Simulation summary

Crystal; Symmetry; Theory; Lowest optical phonon at the zone centre (negative if imaginary) [cm⁻¹]
ordered In0.8Al0.2As; I-4, tetragonal; SevenNet-0 (machine-learned potential); 61.82